In$_{0.625}$Ga$_{0.375}$P$_{0.4375}$Sb$_{0.5625}$/GaSb heterojunction on GaSb(001)
functional: HSE06+SOC
electron barrier from the first layer into the second: 0.357 eV
hole barrier from the first layer into the second: -0.266 eV
computed first layer's gap: 0.499 eV
computed second layer's gap: 0.589 eV

Fm$\bar{3}$m Rb$_{2}$Se(110) on Pnma Bi$_{2}$S$_{3}$(100)
functional: r2SCAN+rVV10
work of separation: 0.45 J/m²
shortest distance across: 2.76 Å
interface dipole: -1.32 eV

I4/mmm In(110) on P4/ncc Sr3SiO5(101)
functional: r2SCAN+rVV10
shortest distance across: 2.08 Å
interface dipole: 1.24 eV

RuAl(110) on a TaSi$_{2}$(10$\bar{1}$1) substrate
functional: r2SCAN+rVV10
remark: this method failed its lab check
work of separation: 3.82 J/m²
work of adhesion (at most twice the metal's surface energy): 3.82 J/m²
contact angle: 65 degrees